{"compound": "Sn3HfS8", "space_group": "No. 6", "system": "niobium on the tin site (Nb(Sn)) (site 2 of 3), 1-in-6 replacement", "method": "MACE-MPA-0+D3(BJ) (machine-learned potential)", "substitution energy [eV]": -1.39}
{"compound": "In6La", "space_group": "No. 125", "system": "(101) surface, 7.8 Å thick", "method": "MS-PBEl", "remark": "doubtful", "density of states within about 0.2 eV of the Fermi energy [states/eV per atom]": 0.429}
{"compound": "SnCo7FeTa3", "space_group": "No. 160", "method": "PBEsol", "magnetization M [Bohr magnetons per atom]": 0.37}
{"compound": "Ca3Ag2Ge4", "space_group": "C2/m", "method": "LDA", "remark": "doubtful: it includes the strain energy of another functional's geometry", "ΔEf [eV per atom]": -0.54}